First-principles data

According to r2SCAN-D4//ωB97X-D3(BJ), the gas-phase dissociation AlMe2(vinyl) → AlMe(vinyl) + CH3 (remark: not checked against measurements) has a bond dissociation energy at 0 K of 3.28 eV.
At the harmonic transition-state theory on r2SCAN+rVV10//rev-vdW-DF2 level, the reaction CH3N(CH3)CH2CHN(CH3)CH3* → CH3N(CH3)CHCHN(CH3)CH3* + H* on Co(0001) (remark: the same calculation in rev-vdW-DF2 missed its lab check on barriers) shows a log10 of the forward rate constant in s⁻¹ at 200 °C of 8.9, a log10 of the forward rate constant in s⁻¹ at 300 °C of 9.6, a log10 of the forward rate constant in s⁻¹ at 400 °C of 10.1 and a log10(k_rev/s⁻¹) at 300 °C, per site at unit coverages of 6.5.
At the vdW-DF2 level, TMG on clean Rh(111) (coverage 1.01 per nm², reacted: split into GaCH3 (on Rh) and 2 × CH3 (on Rh), 2 Ga-C bonds opened) shows a shortest bond from adsorbate Ga to surface Rh of 2.52 angstrom.
At the r2SCAN ΔSCF on r2SCAN+rVV10 geometries level, a surface Hf atom (bonded to 6 O, and to N of the adsorbate; 1.8 Å below the adsorbate-free surface's top heavy atom) beside intact adsorbed NH3 on hydroxyl-covered monoclinic HfO2(-111) with OH densities of 2.3 nm⁻² (terminal) and 2.3 nm⁻² (bridging) (coverage 0.76 per nm²) (remark: its lab check passed, but had no case like this; less sure for a transition metal in a compound) shows a Hf 4f7/2 relative binding energy (substrate line set to zero) of 0.13 eV, a Hf 4f7/2 initial-state shift vs. the substrate line of 0.04 eV and a Hf 4f7/2 final-state shift vs. the substrate line of 0.09 eV.
At the transition-state theory on rev-vdW-DF2//r2SCAN+rVV10 level, tetrakis(dimethylamido)hafnium adsorbed on a full inhibitor layer of bis(dimethylamino)dimethylsilane (bound by SiMe2(NMe2)2 + H* → SiC4H12N* + C2H7N; 2.0 per nm²) on amorphous TiO2 with 4.1 OH per 100 Å² of surface (1.46 nm² cell) (remark: not checked against measurements; one patch of a glass that a learned potential made; with estimated vibrations) shows an Arrhenius parameter E_a of molecular desorption at 250 °C of 0.64 eV, a log10 of the molecular desorption rate constant in s⁻¹ at 150 °C of 11.4 and a log10 of the molecular desorption rate constant in s⁻¹ at 250 °C of 12.9.
At the PBE0-D3(BJ) level, gaseous Zr(OMe)4(NCMe) (NCMe: acetonitrile) shows a closest Zr-O separation between the central atom and its ligands of 1.928 angstrom, an upper end of the range of central Zr to ligand O distances of 1.948 angstrom, a coordination bond length Zr-N, central atom to ligand of 2.524 angstrom, a q_IAO of the central Zr of 1.58 e and a QTAIM charge on the central Zr of 2.67 e.
According to scalar-relativistic CCSD(T), a pair of neutral Rb and Ta atoms in vacuum (lowest electronic state found, relative to the separate atoms) (remark: not checked against measurements) has an energy relative to the separated atoms at R = 0.6 Å of 1660.8 eV, an energy relative to the separated atoms at R = 0.7 Å of 936.7 eV, an energy relative to the separated atoms at R = 0.8 Å of 563.9 eV, an energy relative to the separated atoms at R = 0.9 Å of 352.1 eV and an energy relative to the separated atoms at R = 1 Å of 225.4 eV.
At the a collision-limit estimate on r2SCAN-D4//PBE0-D3(BJ) level, the gas-phase reaction ZnCl(OSiMe3) → ZnCl + OSiMe3 (remark: not checked against measurements) shows a log10 of an upper bound on the high-pressure rate constant in s⁻¹ at 200 °C of -26.3, a log10 of an upper bound on the high-pressure rate constant in s⁻¹ at 300 °C of -18.5 and a log10 of an upper bound on the high-pressure rate constant in s⁻¹ at 400 °C of -13.0.
According to r²SCAN, an O atom (bonded to 2 In and 1 Ga; 2.68 Å from the defect) at interstitial H (charge -1; as a hydroxyl; nearest metals Ga at 2.4 Å, Zn at 2.6 Å, Ga at 2.6 Å, In at 2.7 Å and In at 2.9 Å) in a-InGaZnO4 model prepared by cooling at 3 K/ps (remark: such values missed their lab check; a learned potential made the glass; metals trap two of the electrons, and in HSE06 such forms are almost never as stable as charge +1; includes a lasting rearrangement of the glass) has a ¹⁷O quadrupolar coupling constant C_Q of 5.29 MHz and a quadrupolar asymmetry of 0.32.
According to ωB97M-V//r2SCAN+rVV10 with a CCSD(T) cluster correction, the reaction O-H* + SiMe2(NMe2)2 → O-SiMe2(NMe2)* + HNMe2 (first ligand exchange) on α-cristobalite SiO2(101) with 4.9 single silanols per nm² (1.63 nm² cell) (remark: r2SCAN+rVV10 missed its lab check on barriers; a higher saddle may lie on the way) has an activation barrier from the adsorbed state of 0.48 eV and a transition state energy with respect to the isolated reactants of -0.50 eV.
At the r²SCAN level, an O atom (bonded to 2 In and 2 Zn; to 2 In and 3 Zn without the defect; 2.79 Å from the defect) at an O vacancy holding one H (charge -1; as H on metal; the missing O was bonded to 2 In and 2 Zn; nearest metals Zn at 1.8 Å, In at 2.0 Å, In at 2.3 Å, Zn at 2.4 Å and Zn at 3.3 Å) in amorphous In-Zn mixed oxide with a molar In-to-Zn ratio of 1:3 (remark: such values missed their lab check; a learned potential made the glass; it may ionize in a larger cell; metals trap two of the electrons, and in HSE06 such forms are almost never as stable as charge +1) shows a ¹⁷O quadrupolar coupling constant C_Q of -2.10 MHz and a quadrupolar asymmetry of 0.82.
At the RPBE//r2SCAN+rVV10 level, the reaction MgCl* + F* + SiCl4(g) → MgCl2* + SiFCl3(g) at a top Mg atom (originally bonded to 5 F) on MgF2(110) (1.58 nm² cell) (remark: not checked against measurements; a state may be metastable) shows an energy of reaction for ligand uptake of 0.05 eV.
According to optB88-vdW//rev-vdW-DF2, the reaction Ni(CH2CHCH2)Cp(g) + SiH3CH3(g) → NiSi(s) + 9/5 CpH(g) + 13/5 H2(g) (remark: this method missed its lab check, putting depositions too far uphill) has a reaction energy (electronic) of -0.32 eV, a thermodynamic driving force as ΔG of reaction at 200 °C, each gas at 1 bar of -1.85 eV, a thermodynamic driving force as ΔG of reaction at 300 °C, each gas at 1 bar of -2.11 eV and a thermodynamic driving force as ΔG of reaction at 400 °C, each gas at 1 bar of -2.38 eV.
At the ωB97M-V//ωB97X-D3(BJ) level, removal of a neutral SiH3 fragment from Ir(SiH3)(CO)4⁺ in vacuum to leave Ir(CO)4⁺ (remark: not checked against measurements) shows a dissociation energy D_0 of 1.91 eV.
According to CCSD(T)//ωB97X-D3(BJ), the gas-phase dissociative electron attachment e⁻ + GaCl2(NMe2) → GaCl(NMe2)⁻ + Cl (remark: not checked against measurements) has a thermochemical threshold at 0 K of 2.02 eV.
At the DD-PBE0 on HSE06 geometries level, the Si-In pair (Si(i)–In(Si)) in Si-I (charge 0, spin 1/2, about Cs symmetry, nucleus: Si with 4 Si at 2.36 to 2.37 Å, 4.72 Å from the atom with the most spin) (remark: probably depends on the cell's size) shows a site spin magnetisation (Voronoi-cell integration) of 0.023 electrons.